Calculated properties

Q: What does DFT (r2SCAN) give for tetragonal Tc2Si (space group No. 139)?
A: The shear modulus is 151 GPa and the Young's modulus is 387 GPa.

Q: What does r2SCAN+rVV10 give for AgInTe2 (space group Pna21)?
A: The shear modulus is 13 GPa and the Young's modulus is 36 GPa.